Computed values

Q: What does r²SCAN+rVV10 give for La₆SnAs₄ (#63)?
A: The average Bader charge of La is 1.49 e, the average Bader charge of Sn is -1.92 e and the average Bader charge of As is -1.75 e.